Simulation summary

r²SCAN predicts that an O atom (bonded to 2 In and 1 Zn; 3.57 Å from the defect) at an O vacancy (charge 0; the missing O was bonded to 1 In, 1 Ga and 1 Zn; nearest metals In at 1.4 Å, Ga at 1.4 Å, Zn at 2.6 Å, Zn at 3.4 Å and Zn at 3.5 Å) in amorphous InGaZnO4 of low density (5.24 g/cm³) (remark: such values missed their lab check; a learned potential made the glass) has a C_Q (e²qQ/h) of ¹⁷O of 4.02 MHz and a quadrupolar asymmetry parameter η_Q of 0.59.